La4O5Te in I-4m2 was studied in DFT (r2SCAN), where its total magnetic moment per atom equals 0.0 μB per atom. perovskite CaRhO3 was studied in DFT (r2SCAN), where its cell volume per atom equals 11 Å^3/atom. Within DFT (r2SCAN), GaAl3O6 in Pna2_1 is found to have a B_0 of 219 GPa. Within DFT (r2SCAN), LiMgSbO4 in I-4 is found to have a B_0 of 110 GPa. CsHfReN4(0001) surface in P-3 was studied in r2SCAN+rVV10, where its surface energy σ equals 0.3 J m⁻². Within derived from HSE06, and from the study of self-trapping (r2SCAN, with the carrier's self-interaction removed), with any spin-orbit correction, Li2Nb4O11 in C2/c is found to have a computed energy gap, corrected for any spin-orbit coupling, minus the depth of the self-trapped hole (STH) state measured from the VBM of 2.31 eV. As measured, YAlO3 (perovskite, Pnma) has a formation enthalpy of -1813.4 kJ/mol (298 K). YAlO3 in Ia-3 was studied in DFT (r2SCAN), where its formation energy equals -3.6 eV/atom. Within DFT (r2SCAN), InGaN2 in Pmc2_1 is found to have a cell volume per atom of 13 Å^3/atom. Cu2V4O11 in C2/m was studied in r2SCAN+U, where its computed bandgap equals 0.3 eV. Within DFT (r2SCAN), SrZr3C2N2(0001) surface in R-3m (remark: on (0001), nearest to N and Sr) is found to have an energy barrier for NH3 dissociation from the molecularly adsorbed state (r²SCAN) of 0.16 eV and a r2SCAN saddle-point energy for NH3 dissociation of -0.77 eV. Within DFT (PBEsol), Ce2MnN3 in Immm is found to have a max. atomic moment of 1.72 Bohr magnetons, a saturation magnetization of 0.00 T, an abs((N_↑ − N_↓)/(N_↑ + N_↓)) at E_F of 0.00 % and an energy of the lowest non-ferromagnetic order relative to the ferromagnetic state of -156 meV per magnetic atom. AlSbTeO6 in P312 was studied in hybrid DFT (HSE06), where its computed bandgap equals 2.9 eV. Within r2SCAN+U, CaCdFeGaO5 in P2_12_12_1 is found to have a cell volume per atom of 12 Å^3/atom. CsH in Pm-3m (face: (1 1 1)) was studied in r2SCAN+rVV10, where its surface energy of the most stable (111) termination equals 0.30 J m⁻². Within DFT (r2SCAN), ScTiN2(001) surface in I4_1/amd is found to have an E_vac − E_F of 2.5 eV. P on S's site in Hf3Zr3Mo4N6S8Br4F2 in P1 was studied in r2SCAN+rVV10, against HSE06's band edges, where its ionization energy of the deepest defect level, measured from the nearer band edge equals 0.54 eV, its E_C − E_D equals 1.63 eV and its acceptor ionisation energy (E_A − E_V) equals 0.54 eV.